| crystal | space group | functional | result |
|---|---|---|---|
| CaCuIn2 | #63 | PBE | density 6.07 g/cc; E_hull (compound itself excluded from the hull) 11 meV/atom; cohesive energy per atom 2.84 eV/atom; DOS at the Fermi level 0.316 per eV per atom |
| Tl2Ba2O5 | #62 | r2SCAN | density 7.67 g/cc; E_hull (compound itself excluded from the hull) -21 meV/atom; cohesive energy per atom 4.26 eV/atom |